Relaxed structures from a DFT study of these cases:
- dicarbonyl(methylcyclopentadienyl)(nitrosyl)molybdenum adsorbed on a full inhibitor layer of bis(dimethylamino)dimethylsilane (bound by SiMe2(NMe2)2 + H* → SiC4H12N* + C2H7N; 2.1 per nm²) on amorphous SiO2 with 4.1 OH per nm²
- the reaction O-H* + Mo(MeCp)(CO)2(NO) → O-Mo(CO)2(NO)* + MeCpH (Mo(MeCp)(CO)2(NO) = dicarbonyl(methylcyclopentadienyl)(nitrosyl)molybdenum) at a full inhibitor layer of bis(dimethylamino)dimethylsilane (bound by SiMe2(NMe2)2 + H* → SiC4H12N* + C2H7N; 2.1 per nm²) on amorphous SiO2 with 4.1 OH per nm²
- the reaction [C4H12NSi]* + Mo(MeCp)(CO)2(NO) → [C4H12NSi]Mo(MeCp)(CO)(NO)* + CO (Mo(MeCp)(CO)2(NO) = dicarbonyl(methylcyclopentadienyl)(nitrosyl)molybdenum) at a full inhibitor layer of bis(dimethylamino)dimethylsilane (bound by SiMe2(NMe2)2 + H* → SiC4H12N* + C2H7N; 2.1 per nm²) on amorphous SiO2 with 4.1 OH per nm²
- the reaction Mo(MeCp)(CO)2(NO) → Mo(MeCp)(CO)(NO)* + CO (Mo(MeCp)(CO)2(NO) = dicarbonyl(methylcyclopentadienyl)(nitrosyl)molybdenum) at a full inhibitor layer of bis(dimethylamino)dimethylsilane (bound by SiMe2(NMe2)2 + H* → SiC4H12N* + C2H7N; 2.1 per nm²) on amorphous SiO2 with 4.1 OH per nm²
- dicarbonyl(methylcyclopentadienyl)(nitrosyl)molybdenum adsorbed on a full inhibitor layer of bis(dimethylamino)dimethylsilane (bound by SiMe2(NMe2)2 + H* → SiC4H12N* + C2H7N; 2.1 per nm²), less one molecule per cell, on amorphous SiO2 with 4.1 OH per nm²
- the reaction O-H* + Mo(MeCp)(CO)2(NO) → O-Mo(CO)2(NO)* + MeCpH (Mo(MeCp)(CO)2(NO) = dicarbonyl(methylcyclopentadienyl)(nitrosyl)molybdenum) at a full inhibitor layer of bis(dimethylamino)dimethylsilane (bound by SiMe2(NMe2)2 + H* → SiC4H12N* + C2H7N; 2.1 per nm²), less one molecule per cell, on amorphous SiO2 with 4.1 OH per nm²
- the reaction Mo(MeCp)(CO)2(NO) → Mo(MeCp)(CO)(NO)* + CO (Mo(MeCp)(CO)2(NO) = dicarbonyl(methylcyclopentadienyl)(nitrosyl)molybdenum) at a full inhibitor layer of bis(dimethylamino)dimethylsilane (bound by SiMe2(NMe2)2 + H* → SiC4H12N* + C2H7N; 2.1 per nm²), less one molecule per cell, on amorphous SiO2 with 4.1 OH per nm²
- the reaction [C4H12NSi]* + Mo(MeCp)(CO)2(NO) → [C4H12NSi]Mo(MeCp)(CO)(NO)* + CO (Mo(MeCp)(CO)2(NO) = dicarbonyl(methylcyclopentadienyl)(nitrosyl)molybdenum) at a full inhibitor layer of bis(dimethylamino)dimethylsilane (bound by SiMe2(NMe2)2 + H* → SiC4H12N* + C2H7N; 2.1 per nm²), less one molecule per cell, on amorphous SiO2 with 4.1 OH per nm²

They can include metastable forms and reference structures, such as a clean host or a free molecule. Learned potentials proposed many of the starting structures, and made any amorphous part.

A slab (C20H52MoN4O63Si32), relaxed in r2SCAN+rVV10 with the first 34 atoms held:
172
Lattice="12.0481 0 0 -0.1842 12.0409 0 0 0 32.5" pbc="T T F"
H 6.495 8.504 6
H 1.397 2.37 6.221
H 5.891 4.253 6.189
H 11.44 11.547 6.236
O 0.269 11.591 6.618
O 0.771 2.226 6.933
O 8.161 3.645 7.092
H 10.633 4.226 7.212
Si 6.606 3.958 7.436
Si 6.571 8.685 7.449
Si 0.771 0.764 7.654
O 7.192 10.182 7.744
H 2.94 4.14 7.884
Si 9.444 3.98 8.027
O 5.941 2.668 8.148
O 7.549 7.546 8.092
O 5.076 8.57 8.086
O 2.237 0.405 8.21
O 6.488 5.182 8.481
O 9.145 0.083 8.704
O 11.695 0.874 8.784
O 9.067 5.368 8.81
O 3.884 10.753 8.875
O 9.703 2.679 8.951
Si 7.654 6.183 8.968
Si 7.948 10.878 9.001
Si 3.326 0.06 9.347
Si 10.2 1.178 9.301
Si 4.285 9.267 9.312
O 8.806 9.659 9.647
O 2.968 8.441 9.835
O 6.863 11.426 10.101
O 5.329 9.28 10.562
O 2.308 11.819 10.685
Si 3.01 4.295 9.335
O 3.01 5.891 9.474
O 4.473 1.162 9.662
Si 5.367 2.514 9.668
O 4.38 3.742 9.991
O 1.798 3.602 10.165
O 7.304 6.466 10.515
Si 2.85 7.025 10.581
O 6.541 2.628 10.795
O 10.358 1.102 10.902
Si 9.189 9.471 11.213
O 1.416 6.793 11.306
O 10.676 10.009 11.441
O 11.74 3.263 11.597
O 4.136 7.043 11.584
Si 1.307 3.314 11.686
O 9.011 7.962 11.738
Si 7.1 11.493 11.706
O 9.054 3.159 11.816
Si 4.982 8.403 11.92
O 7.981 0.854 12.009
Si 10.466 2.339 11.957
Si 7.613 2.423 12
Si 7.675 7.065 11.961
Si 2.009 0.299 12.131
O 8.152 10.34 12.109
O 1.99 1.931 12.226
O 0.313 11.845 12.315
O 6.413 7.949 12.524
O 1.714 4.574 12.661
Si 11.451 10.593 12.729
O 5.858 11.363 12.738
Si 1.175 6.113 12.765
O 4.006 9.262 12.879
O 7.994 5.908 13.019
O 0.352 9.365 13.187
O 2.737 11.618 13.262
O 10.764 1.759 13.429
O 11.712 6.124 13.36
O 7.058 2.712 13.496
H 4.862 5.944 13.608
O 1.942 7.165 13.761
O 10.385 11.166 13.822
H 5.183 4.266 14.027
Si 3.364 10.289 13.959
Si 1.15 8.502 14.299
H 7.844 10.155 14.265
C 4.791 5.211 14.412
Si 5.934 11.306 14.394
Si 10.289 0.617 14.463
Si 8.53 5.741 14.544
H 3.729 5.078 14.623
O 8.722 0.899 14.733
O 9.248 4.308 14.726
O 9.676 6.871 14.835
Si 7.395 1.831 14.85
Si 11.258 6.568 14.882
O 2.275 9.502 14.878
O 7.111 10.309 14.872
O 6.194 0.757 15.001
O 4.535 10.738 14.956
O 0.01 7.946 15.303
H 8.849 3.771 15.437
O 7.329 5.968 15.58
O 11.096 0.699 15.849
Si 5.728 5.773 15.903
O 11.662 5.457 15.96
O 7.535 2.78 16.133
H 5.78 8.196 16.147
H 4.16 3.312 16.175
H 1.479 0.45 16.334
H 1.289 3.151 16.34
H 2.458 6.069 16.344
H 6.789 3.457 16.435
H 4.13 7.619 16.389
H 10.6 9.643 16.382
C 5.177 7.403 16.599
H 8.976 10.328 16.562
N 5.736 4.418 17.04
C 9.97 10.271 17.015
H 1.867 10.997 17.106
C 4.56 3.545 17.161
C 0.843 3.374 17.316
Si 0.469 5.181 17.349
C 1.963 6.269 17.299
H 1.706 7.329 17.305
C 1.447 11.996 17.294
Si 10.695 11.96 17.3
H 11.993 2.76 17.391
H 4.857 2.604 17.634
H 9.569 5.585 17.572
H 5.316 7.463 17.682
H 8.688 0.89 17.846
H 3.778 4 17.775
H 10.864 7.523 17.771
H 2.382 0.527 17.853
O 6.164 10.945 17.896
H 9.85 9.763 17.977
N 0.201 11.934 18.036
H 1.535 3.06 18.095
H 2.679 6.079 18.097
C 5.481 11.819 18.088
H 10.096 4.027 18.236
C 9.672 0.9 18.32
H 7.146 5.404 18.254
H 9.987 1.941 18.401
C 6.315 4.705 18.36
C 10.042 5.097 18.432
N 11.393 5.656 18.674
C 11.24 7.132 18.724
H 6.699 3.779 18.801
H 5.573 5.13 19.042
H 0.144 7.599 18.961
H 0.682 10.185 19.148
H 9.565 0.503 19.332
H 9.42 5.264 19.314
C 0.345 11.223 19.293
H 10.53 7.388 19.512
H 11.447 11.195 19.839
H 11.994 1.796 19.876
H 1.08 11.718 19.94
O 3.181 4.972 20.054
N 1.993 4.985 20.199
H 9.682 3.064 20.409
Mo 0.269 4.799 20.624
C 11.806 2.464 20.705
C 10.586 3.125 20.996
C 0.247 6.514 21.538
C 0.681 2.836 21.73
H 1.706 2.5 21.809
C 10.743 3.883 22.174
O 0.276 7.451 22.226
C 0.038 3.713 22.653
H 9.983 4.486 22.65
H 1.67 4.292 23.911
C 0.585 4.206 23.952
H 0.18 5.186 24.206
H 0.332 3.516 24.762

A slab (C19H52MoN4O62Si32), relaxed in r2SCAN+rVV10 with the first 34 atoms held:
170
Lattice="12.0481 0 0 -0.1842 12.0409 0 0 0 32.5" pbc="T T F"
H 6.495 8.504 6
H 1.397 2.37 6.221
H 5.891 4.253 6.189
H 11.44 11.547 6.236
O 0.269 11.591 6.618
O 0.771 2.226 6.933
O 8.161 3.645 7.092
H 10.633 4.226 7.212
Si 6.606 3.958 7.436
Si 6.571 8.685 7.449
Si 0.771 0.764 7.654
O 7.192 10.182 7.744
H 2.94 4.14 7.884
Si 9.444 3.98 8.027
O 5.941 2.668 8.148
O 7.549 7.546 8.092
O 5.076 8.57 8.086
O 2.237 0.405 8.21
O 6.488 5.182 8.481
O 9.145 0.083 8.704
O 11.695 0.874 8.784
O 9.067 5.368 8.81
O 3.884 10.753 8.875
O 9.703 2.679 8.951
Si 7.654 6.183 8.968
Si 7.948 10.878 9.001
Si 3.326 0.06 9.347
Si 10.2 1.178 9.301
Si 4.285 9.267 9.312
O 8.806 9.659 9.647
O 2.968 8.441 9.835
O 6.863 11.426 10.101
O 5.329 9.28 10.562
O 2.308 11.819 10.685
Si 3.01 4.295 9.335
O 3.01 5.891 9.474
O 4.473 1.163 9.662
Si 5.367 2.515 9.667
O 4.379 3.742 9.991
O 1.798 3.602 10.165
O 7.304 6.466 10.514
Si 2.85 7.025 10.581
O 6.541 2.63 10.794
O 10.36 1.102 10.902
Si 9.189 9.472 11.213
O 1.416 6.792 11.306
O 10.677 10.009 11.441
O 11.741 3.264 11.599
O 4.136 7.043 11.584
Si 1.308 3.314 11.686
O 9.011 7.963 11.737
Si 7.1 11.493 11.707
O 9.056 3.159 11.815
Si 4.982 8.404 11.92
O 7.982 0.855 12.005
Si 10.467 2.339 11.957
Si 7.614 2.424 11.998
Si 7.675 7.066 11.96
Si 2.009 0.299 12.131
O 8.153 10.341 12.11
O 1.99 1.93 12.226
O 0.314 11.843 12.316
O 6.414 7.949 12.524
O 1.717 4.573 12.66
Si 11.452 10.591 12.729
O 5.861 11.365 12.743
Si 1.176 6.112 12.766
O 4.008 9.262 12.88
O 7.996 5.908 13.016
O 0.351 9.362 13.187
O 2.737 11.618 13.262
O 10.765 1.758 13.429
O 11.714 6.123 13.361
O 7.06 2.713 13.493
H 4.859 5.934 13.596
O 1.945 7.163 13.761
O 10.387 11.164 13.823
H 5.193 4.256 14.008
Si 3.365 10.29 13.96
Si 1.152 8.5 14.299
H 7.843 10.162 14.28
C 4.796 5.197 14.397
Si 5.932 11.312 14.401
Si 10.288 0.615 14.461
Si 8.534 5.739 14.539
H 3.734 5.055 14.61
O 8.719 0.894 14.725
O 9.258 4.308 14.716
Si 7.397 1.831 14.847
O 9.677 6.871 14.835
Si 11.26 6.566 14.883
O 2.275 9.502 14.877
O 7.107 10.314 14.883
O 6.192 0.764 15.003
O 4.533 10.741 14.957
O 0.013 7.942 15.304
H 8.861 3.769 15.428
O 7.331 5.959 15.576
O 11.087 0.699 15.852
Si 5.728 5.763 15.89
O 11.661 5.455 15.961
O 7.55 2.784 16.127
H 5.729 8.189 16.058
H 4.168 3.299 16.158
H 1.464 0.441 16.341
H 1.245 3.126 16.34
H 6.807 3.456 16.428
H 2.468 6.029 16.357
H 4.113 7.582 16.425
H 10.629 9.639 16.383
H 8.994 10.299 16.544
C 5.176 7.397 16.571
N 5.731 4.416 17.032
C 9.983 10.258 17.008
C 4.571 3.524 17.145
H 1.825 10.976 17.11
C 0.82 3.361 17.322
C 1.967 6.243 17.306
H 1.72 7.305 17.3
C 1.425 11.983 17.3
Si 10.681 11.958 17.3
H 11.969 2.752 17.422
Si 0.461 5.17 17.351
H 4.886 2.579 17.6
H 9.566 5.612 17.563
H 5.386 7.492 17.639
H 3.785 3.955 17.772
H 10.884 7.53 17.771
H 2.374 0.499 17.857
H 8.645 0.811 17.867
H 9.862 9.75 17.97
N 0.182 11.948 18.049
H 1.525 3.048 18.09
H 2.674 6.051 18.111
H 10.07 4.045 18.225
C 9.64 0.879 18.314
H 7.12 5.422 18.255
H 9.91 1.935 18.356
C 6.3 4.71 18.356
C 10.028 5.116 18.424
N 11.386 5.656 18.673
C 11.253 7.134 18.726
H 6.697 3.79 18.799
H 5.548 5.122 19.035
H 0.163 7.588 18.965
H 0.643 10.196 19.167
H 9.572 0.511 19.341
H 9.405 5.288 19.304
C 0.323 11.241 19.308
H 10.544 7.399 19.512
H 11.939 1.779 19.9
H 11.429 11.231 19.861
H 1.071 11.727 19.946
O 3.157 4.868 20.044
N 1.97 4.917 20.195
H 9.636 3.079 20.375
Mo 0.243 4.783 20.624
C 11.743 2.454 20.72
C 10.529 3.136 20.979
C 0.271 6.5 21.533
C 0.604 2.827 21.758
H 1.622 2.477 21.861
C 10.674 3.908 22.151
O 0.325 7.44 22.217
H 9.913 4.524 22.606
C -0.043 3.724 22.658
H 1.571 4.287 23.946
C 0.483 4.221 23.963
H 0.091 5.211 24.198
H 0.199 3.545 24.775

A slab (C16H41MoN3O63Si31), relaxed in r2SCAN+rVV10 with the first 34 atoms held:
155
Lattice="12.0481 0 0 -0.1842 12.0409 0 0 0 35" pbc="T T F"
H 6.495 8.504 6
H 1.397 2.37 6.221
H 5.891 4.253 6.189
H 11.44 11.547 6.236
O 0.269 11.591 6.618
O 0.771 2.226 6.933
O 8.161 3.645 7.092
H 10.633 4.226 7.212
Si 6.606 3.958 7.436
Si 6.571 8.685 7.449
Si 0.771 0.764 7.654
O 7.192 10.182 7.743
H 2.94 4.14 7.884
Si 9.444 3.98 8.027
O 5.941 2.668 8.147
O 7.549 7.546 8.092
O 5.076 8.57 8.086
O 2.237 0.405 8.21
O 6.488 5.182 8.481
O 9.145 0.083 8.704
O 11.695 0.874 8.784
O 9.067 5.368 8.81
O 3.884 10.753 8.875
O 9.703 2.679 8.951
Si 7.654 6.183 8.968
Si 7.948 10.878 9.001
Si 3.326 0.06 9.346
Si 10.2 1.178 9.301
Si 4.285 9.267 9.312
O 8.806 9.659 9.647
O 2.968 8.441 9.835
O 6.863 11.426 10.101
O 5.329 9.28 10.562
O 2.308 11.819 10.685
Si 3.022 4.292 9.329
O 3.018 5.888 9.464
O 4.474 1.163 9.66
Si 5.366 2.512 9.662
O 4.39 3.745 9.992
O 1.813 3.574 10.138
O 7.319 6.456 10.524
Si 2.849 7.021 10.572
O 6.561 2.625 10.767
O 10.341 1.08 10.9
Si 9.187 9.487 11.225
O 1.397 6.785 11.262
O 11.743 3.257 11.535
O 10.654 10.04 11.536
O 4.129 7.033 11.582
Si 1.315 3.299 11.657
O 9.008 7.973 11.736
Si 7.084 11.494 11.707
O 9.062 3.163 11.842
Si 10.485 2.327 11.922
Si 4.965 8.401 11.918
O 7.965 0.858 12.031
Si 7.596 2.422 11.995
Si 7.663 7.093 11.964
Si 2.009 0.275 12.146
O 8.141 10.35 12.11
O 1.968 1.912 12.217
O 0.322 11.808 12.374
O 6.405 7.974 12.514
O 1.718 4.57 12.613
Si 1.172 6.108 12.725
O 5.84 11.359 12.726
Si 11.402 10.621 12.85
O 3.989 9.259 12.866
O 7.962 5.98 13.074
O 11.715 6.083 13.34
O 2.753 11.601 13.265
O 10.765 1.818 13.409
O 0.208 9.356 13.39
O 7.04 2.787 13.466
H 9.29 3.88 13.583
O 1.936 7.174 13.698
O 10.351 11.269 13.925
Si 3.372 10.273 13.974
H 7.947 10.341 14.305
Si 1.147 8.456 14.361
Si 5.943 11.328 14.385
Si 10.283 0.749 14.533
O 9.286 4.233 14.484
Si 8.571 5.69 14.546
O 8.718 1.079 14.789
O 6.189 0.79 14.945
Si 7.331 1.93 14.853
Si 11.312 6.431 14.902
O 9.731 6.775 14.932
H 5.116 7.59 14.942
O 2.292 9.462 14.881
O 7.163 10.381 14.863
H 1.38 2.805 15.036
H 4.522 5.933 15.032
O 4.568 10.706 14.95
H 2.481 4.161 15.308
O 0.116 7.746 15.396
C 4.844 6.788 15.633
O 7.449 5.655 15.685
C 1.844 3.426 15.807
O 11.143 0.873 15.869
O 11.658 5.216 15.879
H 7.292 3.817 16.058
O 7.183 2.858 16.15
H 3.999 7.143 16.226
H 10.381 9.579 16.158
H 11.267 1.755 16.344
H 2.491 2.778 16.4
O 1.71 12.038 16.376
H 7.444 8.59 16.561
Si 6.32 6.405 16.686
Si 0.542 4.257 16.825
H 9.704 4.006 17.018
C 1.169 11.329 17.102
H 4.039 4.771 17.175
C 10.406 9.573 17.236
C 7.126 7.925 17.366
N 11.51 3.02 17.454
H 5.041 3.387 17.648
H 11.005 7.482 17.727
C 10.151 3.424 17.821
H 1.835 6.115 17.827
H 9.815 11.66 17.753
C 4.77 4.421 17.902
N 5.928 5.292 17.919
H 9.529 2.535 17.971
H 8.003 7.706 17.979
H 6.411 8.475 17.984
C 10.717 8.466 18.065
C 10.093 10.672 18.089
C 1.215 5.299 18.207
O 2.797 8.389 18.199
H 1.099 1.959 18.27
N 1.845 9.069 18.295
Mo 0.345 10.077 18.399
C 0.068 2.216 18.521
H 11.568 1.277 18.636
H 7.255 3.867 18.744
H 10.13 4.012 18.75
H 0.405 5.747 18.79
H 4.286 4.414 18.887
H 1.831 4.713 18.892
C 6.905 4.894 18.913
H 7.774 5.555 18.888
C 10.601 8.88 19.422
C 10.205 10.249 19.437
H 0.064 2.74 19.486
C 1.088 11.202 19.836
H 6.478 4.941 19.923
H 10.766 8.266 20.296
H 10.239 0.084 20.468
C 9.893 11.062 20.649
O 1.467 11.87 20.696
H 8.844 10.93 20.925
H 10.503 10.763 21.501

A slab (C16H41MoN3O63Si31), relaxed in r2SCAN+rVV10 with the first 34 atoms held:
155
Lattice="12.0481 0 0 -0.1842 12.0409 0 0 0 35" pbc="T T F"
H 6.495 8.504 6
H 1.397 2.37 6.221
H 5.891 4.253 6.189
H 11.44 11.547 6.236
O 0.269 11.591 6.618
O 0.771 2.226 6.933
O 8.161 3.645 7.092
H 10.633 4.226 7.212
Si 6.606 3.958 7.436
Si 6.571 8.685 7.449
Si 0.771 0.764 7.654
O 7.192 10.182 7.743
H 2.94 4.14 7.884
Si 9.444 3.98 8.027
O 5.941 2.668 8.147
O 7.549 7.546 8.092
O 5.076 8.57 8.086
O 2.237 0.405 8.21
O 6.488 5.182 8.481
O 9.145 0.083 8.704
O 11.695 0.874 8.784
O 9.067 5.368 8.81
O 3.884 10.753 8.875
O 9.703 2.679 8.951
Si 7.654 6.183 8.968
Si 7.948 10.878 9.001
Si 3.326 0.06 9.346
Si 10.2 1.178 9.301
Si 4.285 9.267 9.312
O 8.806 9.659 9.647
O 2.968 8.441 9.835
O 6.863 11.426 10.101
O 5.329 9.28 10.562
O 2.308 11.819 10.685
Si 3.023 4.296 9.331
O 3.017 5.891 9.464
O 4.472 1.164 9.66
Si 5.366 2.512 9.662
O 4.393 3.748 9.991
O 1.817 3.588 10.151
O 7.317 6.457 10.523
Si 2.85 7.022 10.576
O 6.559 2.616 10.769
O 10.339 1.079 10.9
Si 9.189 9.486 11.224
O 1.404 6.788 11.277
O 11.741 3.259 11.528
O 10.652 10.047 11.537
O 4.132 7.03 11.583
Si 1.31 3.308 11.667
O 9.01 7.972 11.733
Si 7.09 11.49 11.705
O 9.059 3.165 11.827
Si 10.482 2.331 11.916
Si 4.965 8.4 11.917
O 7.966 0.855 12.046
Si 7.599 2.42 11.993
Si 7.664 7.093 11.963
Si 2.005 0.281 12.143
O 8.144 10.348 12.109
O 1.966 1.918 12.22
O 0.318 11.816 12.374
O 6.405 7.975 12.513
O 1.698 4.575 12.637
Si 1.164 6.12 12.742
O 5.839 11.345 12.713
O 3.972 9.256 12.855
Si 11.394 10.631 12.853
O 7.965 5.975 13.067
O 11.704 6.121 13.345
O 2.747 11.611 13.271
O 10.753 1.833 13.406
O 0.203 9.366 13.387
O 7.052 2.788 13.466
H 9.296 3.871 13.594
O 1.928 7.184 13.721
O 10.347 11.289 13.926
Si 3.366 10.272 13.965
Si 1.129 8.469 14.371
H 7.993 10.383 14.396
Si 5.951 11.317 14.368
Si 10.306 0.768 14.548
O 9.258 4.216 14.496
Si 8.564 5.683 14.543
O 8.747 1.112 14.848
O 6.215 0.78 14.919
Si 7.342 1.939 14.855
Si 11.304 6.451 14.916
O 9.718 6.768 14.938
O 2.276 9.485 14.885
O 7.154 10.36 14.87
O 4.575 10.7 14.928
H 5.604 8.102 15.117
H 4.621 6.637 15.176
H 1.487 2.723 15.316
O 0.095 7.775 15.415
H 2.485 4.169 15.506
O 7.425 5.661 15.671
O 11.23 0.899 15.845
O 11.669 5.208 15.847
C 5.164 7.362 15.789
C 1.864 3.447 16.044
O 7.105 2.866 16.145
H 7.229 3.825 16.056
H 11.258 1.771 16.355
H 4.446 7.886 16.424
H 2.071 0.359 16.738
H 2.514 2.92 16.747
H 7.998 8.554 16.696
Si 6.537 6.589 16.765
H 4.513 1.531 16.934
Si 0.464 4.295 16.915
H 9.635 4.101 17.01
H 4.059 5.275 17.064
C 2.765 11.992 17.22
C 4.23 0.566 17.329
H 6.96 11.406 17.4
N 11.4 3.056 17.479
C 7.713 7.838 17.471
H 4.859 3.775 17.566
C 10.036 3.479 17.807
C 4.683 4.826 17.837
C 2.857 10.713 17.828
H 9.39 2.601 17.901
H 1.668 6.198 17.912
H 8.63 7.383 17.851
H 2.051 9.999 17.917
N 5.928 5.558 17.978
C 4.933 11.717 17.993
H 6.846 0.928 18.163
C 6.401 11.911 18.194
H 0.924 1.918 18.323
C 1.02 5.404 18.294
H 7.248 8.397 18.286
C 4.178 10.541 18.305
C 11.952 2.225 18.559
H 11.352 1.318 18.671
H 7.057 3.962 18.8
H 9.994 4.033 18.755
H 4.123 4.837 18.777
H 0.163 5.884 18.774
H 4.56 9.666 18.813
C 6.774 5.001 19.019
H 1.576 4.858 19.059
H 7.686 5.588 19.13
H 6.736 11.497 19.146
Mo 3.41 0.313 19.52
H 11.967 2.751 19.522
N 3.138 2.033 20.02
H 6.251 5.007 19.981
O 2.955 3.158 20.313
C 1.589 11.775 20.468
O 0.606 11.443 20.965
C 4.316 11.983 21.127
O 5.003 11.756 22.021

A slab (C16H41MoN3O63Si31), relaxed in r2SCAN+rVV10 with the first 34 atoms held:
155
Lattice="12.0481 0 0 -0.1842 12.0409 0 0 0 35" pbc="T T F"
H 6.495 8.504 6
H 1.397 2.37 6.221
H 5.891 4.253 6.189
H 11.44 11.547 6.236
O 0.269 11.591 6.618
O 0.771 2.226 6.933
O 8.161 3.645 7.092
H 10.633 4.226 7.212
Si 6.606 3.958 7.436
Si 6.571 8.685 7.449
Si 0.771 0.764 7.654
O 7.192 10.182 7.743
H 2.94 4.14 7.884
Si 9.444 3.98 8.027
O 5.941 2.668 8.147
O 7.549 7.546 8.092
O 5.076 8.57 8.086
O 2.237 0.405 8.21
O 6.488 5.182 8.481
O 9.145 0.083 8.704
O 11.695 0.874 8.784
O 9.067 5.368 8.81
O 3.884 10.753 8.875
O 9.703 2.679 8.951
Si 7.654 6.183 8.968
Si 7.948 10.878 9.001
Si 3.326 0.06 9.346
Si 10.2 1.178 9.301
Si 4.285 9.267 9.312
O 8.806 9.659 9.647
O 2.968 8.441 9.835
O 6.863 11.426 10.101
O 5.329 9.28 10.562
O 2.308 11.819 10.685
Si 3.023 4.293 9.329
O 3.021 5.888 9.465
O 4.474 1.162 9.661
Si 5.367 2.512 9.663
O 4.391 3.744 9.993
O 1.813 3.577 10.138
O 7.317 6.458 10.523
Si 2.851 7.021 10.572
O 6.561 2.622 10.769
O 10.341 1.08 10.9
Si 9.187 9.487 11.225
O 1.398 6.787 11.262
O 11.743 3.256 11.533
O 10.653 10.043 11.536
O 4.129 7.034 11.584
Si 1.314 3.3 11.656
O 9.009 7.972 11.735
Si 7.085 11.492 11.708
O 9.062 3.161 11.842
Si 10.486 2.325 11.922
Si 4.966 8.402 11.919
O 7.967 0.856 12.033
Si 7.597 2.419 11.996
Si 7.663 7.093 11.963
Si 2.009 0.277 12.145
O 8.14 10.347 12.111
O 1.969 1.914 12.217
O 0.32 11.813 12.371
O 6.406 7.974 12.514
O 1.712 4.572 12.614
Si 1.169 6.111 12.723
O 5.841 11.359 12.728
Si 11.403 10.624 12.848
O 3.99 9.261 12.867
O 7.964 5.976 13.066
O 11.709 6.094 13.332
O 2.751 11.601 13.264
O 10.766 1.819 13.41
O 0.213 9.36 13.382
O 7.044 2.782 13.469
H 9.29 3.878 13.582
O 1.934 7.173 13.701
O 10.355 11.27 13.928
Si 3.371 10.275 13.974
H 7.946 10.332 14.318
Si 1.146 8.459 14.358
Si 5.944 11.325 14.388
Si 10.291 0.751 14.537
O 9.287 4.233 14.482
Si 8.569 5.688 14.541
O 8.728 1.081 14.8
O 6.198 0.786 14.949
Si 7.337 1.929 14.857
Si 11.306 6.439 14.895
O 9.725 6.777 14.929
O 2.29 9.464 14.882
O 7.156 10.368 14.867
H 1.429 2.833 15.038
H 5.247 7.764 15.032
O 4.566 10.711 14.951
H 4.518 6.161 15.105
H 2.508 4.205 15.314
O 0.107 7.755 15.39
O 7.438 5.653 15.671
C 4.924 6.973 15.713
C 1.876 3.464 15.811
O 11.162 0.873 15.868
O 11.66 5.222 15.866
H 7.28 3.821 16.051
O 7.185 2.861 16.151
H 10.516 9.654 16.226
H 11.294 1.754 16.34
H 4.125 7.383 16.335
O 1.968 0.026 16.374
H 2.528 2.828 16.413
H 7.592 8.591 16.621
Si 6.389 6.453 16.721
Si 0.557 4.281 16.817
H 9.719 3.986 17.003
C 1.276 11.368 17.135
H 4.048 4.907 17.175
C 10.541 9.633 17.304
N 11.54 3.033 17.449
C 7.327 7.89 17.416
H 5.004 3.475 17.603
C 10.177 3.424 17.815
H 1.792 6.183 17.808
H 11.164 7.544 17.765
H 9.923 11.705 17.848
C 4.766 4.508 17.891
N 5.949 5.343 17.94
H 8.251 7.594 17.914
H 9.568 2.531 17.982
H 6.709 8.429 18.138
C 10.863 8.518 18.117
C 1.212 5.341 18.194
C 10.217 10.718 18.172
H 1.144 2.002 18.273
O 2.916 8.438 18.395
N 1.971 9.134 18.434
C 0.112 2.252 18.525
Mo 0.47 10.147 18.471
H 11.623 1.309 18.658
H 7.236 3.859 18.731
H 10.151 4.028 18.734
H 0.393 5.753 18.792
H 4.28 4.484 18.874
H 1.862 4.78 18.868
C 6.906 4.888 18.93
H 7.788 5.532 18.94
H 0.107 2.789 19.483
C 10.743 8.913 19.481
C 10.336 10.277 19.514
H 6.465 4.91 19.935
C 1.186 11.331 19.875
H 10.916 8.29 20.345
H 10.376 0.096 20.579
C 10.018 11.072 20.738
O 1.545 12.031 20.719
H 8.964 10.945 21
H 10.616 10.751 21.59
